Calculated properties

[DFT (r2SCAN)] C in Fd-3m, O on C's site next to O on C's site, charge -2, C2h symmetry: mean distance from O to 2 C neighbours (for the other of the defect's two O) = 1.363 Å, mean distance from O to 2 C neighbours (for one of the defect's two O) = 1.363 Å, net spin moment = 0 μB